First-principles data

| Compound | Space group | Case | Method | Remark | Result |
|---|---|---|---|---|---|
| ordered Rb0.5Li0.5Cl | Cmcm | Se_Cl center (4-fold site), sublattice concentration 1/24 | N12-SX | - | calculated largest energy gap near the Fermi level 3.434 eV; calculated occupied-unoccupied gap 1.380 eV; total magnetization of the cell 1 μB; maximum atom-resolved spin moment 0.547 μB |
| MgZrSb (magnesium zirconium antimonide) | P4/nmm | - | SevenNet-0 (machine-learned potential) | - | second-order elastic constant C44 9.26 GPa; Hill-averaged Poisson ratio 0.386; polycrystalline longitudinal sound velocity 3.486 km s⁻¹; v_t (polycrystal) 1.504 km s⁻¹; Θ_D (elastic) 175.2 K |
| behoite (BeH2O2) | - | As_O center (site 2 of 2), sublattice concentration 1/16 | HISS | doubtful: the result may have an error that comes from the set-up or the analysis | maximum atom-resolved spin moment 0.092 μB |
| AuCuSn3 intermetallic | P-1 | - | vdW-DF-cx | - | DOS within ~0.2 eV of E_F 0.417 states/eV per atom |
| Rb2TiF5 (rubidium titanium fluoride) | Immm | (010)-oriented surface, thickness t = 15.8 Å | DFT (LDA) | doubtful: it includes the strain energy of another functional's geometry | surface energy 0.55 J m⁻² |
| BaPd3Ge (barium palladium germanide) | Imma | Si_Ge center, sublattice concentration 1/6 | rev-vdW-DF2 | - | DOS within ~0.4 eV of E_F 0.415 states/eV per atom |
| CdSe2Te2Zn3 | Cm | - | r²SCAN+D3(BJ) | - | formation energy per atom -0.64 eV atom⁻¹ |
| KNaCuAs | P21/m | Ag substituting for Cu, 1 in 8 | r²SCAN+SOC | doubtful: it includes the strain energy of another functional's geometry | ΔE_sub -0.03 eV |
| Sc5ZrRh6 | Cmmm | (010) surface, 13.5 Å film | DFT-PBEsol | - | vacuum work function 3.96 eV |
| Pd4BiAs3 (palladium bismuth arsenide) | Imm2 | (010)-oriented surface, thickness t = 6.0 Å | TM | - | vacuum work function 5.00 eV |
| Mg3HfAu4 | P4/mmm | - | MS-PBEl | doubtful: it includes the strain energy of another functional's geometry | formation energy per atom -0.65 eV atom⁻¹ |
| BrCl5Rb2Ru | I4mm | - | DFT-PBEsol | without LO-TO splitting | highest phonon wavenumber at q = 0 (without LO–TO splitting) 327 cm^-1 |
| TiMo2Si2Ge4 | C2 | - | DFT-HSE06 | - | DOS within ~0.4 eV of E_F 0.246 states/eV per atom; ΔH_mix relative to TiMo2Ge6 (C222) and TiMo2Si6 (C222) 24.22 meV atom⁻¹ |
| Sr2Ir4ZnSn3 intermetallic | P-4m2 | V_Sn^0 center (4-fold site), 30-atom supercell, elemental reference states | DFT-PBEsol | - | energy of formation 2.50 eV |
| Ga6Al2As3Sb5 | Pm | neutral As vacancy (site 3 of 3), 32-atom cell, from the pure elements | mBEEF | doubtful: it includes the strain energy of another functional's geometry | energy of formation 4.03 eV |
| ZnWO4 | P2/c | - | DFT-PBEsol | - | conduction-band effective mass 1.37 m_0 |
| ZnAl intermetallic | P4/mmm | - | DFT-PBEsol | - | DOS within ~0.2 eV of E_F 0.313 states/eV per atom; average electron speed at the Fermi level 15.56 10⁵ m/s |
| TaNi2P2 (tantalum nickel phosphide) | P-3m1 | (10-11)-oriented surface, thickness t = 13.8 Å | DFT-PBEsol | - | vacuum work function 4.63 eV |
| CsRb4Br5 | I4/mmm | (110) surface, 6.9 Å film | DFT-HSE06 | - | surface energy 0.09 J m⁻² |
| ZnIr2Se4 (zinc iridium selenide) | I4_1/amd | P_Se center, sublattice concentration 1/16 | DFT-HSE06 | doubtful: it includes the strain energy of another functional's geometry | ΔE_sub 1.06 eV |
| Sc2In3 | P4/m | - | SevenNet-0 (machine-learned potential) | - | modulus of rigidity (Hill average) 14.28 GPa; E_VRH 39.95 GPa; second-order elastic constant C11 76.31 GPa; second-order elastic constant C12 53.43 GPa; second-order elastic constant C13 64.76 GPa; second-order elastic constant C33 86.36 GPa |
| monoclinic europium diiodide (010) | - | thickness t = 8.1 Å | DFT-PBEsol | - | magnetic moment 2.33 Bohr magnetons per atom |
| YbMnSb2 (ytterbium manganese antimonide) | P4/nmm | Mo_Mn center, sublattice concentration 1/8 | BEEF-vdW | doubtful: the pseudopotential, basis or grid may have caused an error; 4f moments left out | total magnetization of the cell 3.827 μB; maximum atom-resolved spin moment 3.625 μB |
| TiMo intermetallic | Pmmn | (010)-oriented surface, thickness t = 8.9 Å | EAM (force field) | - | surface energy 1.73 J m⁻² |
| NbVO5 (niobium vanadium oxide) | P4/nmm | neutral vanadium self-interstitial, supercell size: 28 atoms | N12-SX | doubtful | calculated largest energy gap near the Fermi level 1.061 eV |
| W3SeS5 | Cm | - | MACE-MPA-0+D3(BJ) (machine-learned potential) | - | modulus of rigidity (Hill average) 45.00 GPa; E_VRH 110.0 GPa; ΔH_mix relative to WS2 (R3m) and WSe2 (R3m) 7.926 meV atom⁻¹; Hill-averaged Poisson ratio 0.222 |
| TiPd2Zn3 intermetallic | P4mm | V_Pd^0 center (next to 4 Pd, 1 Ti and 9 Zn), 24-atom supercell, elemental reference states | MACE-MPA-0 (machine-learned potential) | - | energy of formation 1.56 eV |
| Ti3Sn intermetallic | Pm-3m | La_Ti center, sublattice concentration 1/24 | DFT-PBEsol | - | DOS within ~0.4 eV of E_F 1.407 states/eV per atom |
| Cu2ZnSnS4 (copper zinc tin sulfide) | I-42m | Ca_Sn center, sublattice concentration 1/4 | DFT-r2SCAN | - | lattice constant a 5.416 Å; unit-cell edge length c 10.97 Å; average nearest-neighbor distance at the 4-coordinate dopant site 2.630 Å; change in average atomic volume 1.469 % |
| BaPbOsO6 (barium lead osmium oxide) | P312 | Xe_i^0 center, 27-atom supercell, elemental reference states | DFT-HSE06 | - | energy of formation 2.20 eV |
| CaPtAl intermetallic | Pbcm | Pt_Al^0 center, supercell size: 24 atoms | DFT-PBEsol | - | DOS within ~0.4 eV of E_F 0.441 states/eV per atom |
| V4InAlC2 (vanadium indium aluminum carbide) | P-6m2 | (11-20)-oriented surface, thickness t = 7.3 Å | DFT-r2SCAN | - | vacuum work function 3.88 eV |